Task: estimate the rev-vdW-DF2 result for MoCl₄ on the Si-terminated (110) surface of Mo₃Si precovered with 7.4 Cl/nm² (1.35 nm² cell) (remark: the layer rearranges into a higher form than its reference, and a lower one may exist).
Answer: q_Bader(ads) -0.78 e, adsorption-induced work function change 0.23 eV and upper end of the adsorbate's harmonic vibrational spectrum 346 cm-1

Q: What does binary-encounter-Bethe (BEB) theory on G0W0 levels//ωB97X-D3(BJ) give for gaseous CF3CH2OH (name: 2,2,2-trifluoroethanol) (remark: this method missed its lab check)?
A: The maximum total electron-impact ionization cross section is 9.25 Å².

Task: estimate the r²SCAN molecular dynamics result for the recoil ejection of Cl from the surface of initially bare amorphous InGaZnO4, then modified (added HCl: 6.0 per nm²) (kick along the outward normal to the Cl atom, which has 1 Cl-Zn bond to the surface and lies 0.59 Å below the highest atom, 1.16 nm² cell at 0 K, one trajectory after a recoil of 5.093 eV) (remark: a learned potential made the glass).
Answer: kinetic energy of Cl along the surface normal at t = 10.3 fs 4.63 eV, kinetic energy of Cl along the surface normal at t = 20.8 fs 3.74 eV, kinetic energy of Cl along the surface normal at t = 32.8 fs 2.83 eV, kinetic energy of Cl along the surface normal at t = 46.3 fs 2.06 eV, kinetic energy of Cl along the surface normal at t = 62.8 fs 1.47 eV and kinetic energy of Cl along the surface normal at t = 80.8 fs 1.13 eV

Task: estimate the PBEsol on r²SCAN geometries result for an extra Hf atom in amorphous Ti38B25N37 (relaxed from the largest voids, mean over sites) (remark: not checked against measurements; a learned potential made the glass).
Answer: incorporation energy with respect to bulk Hf -1.78 eV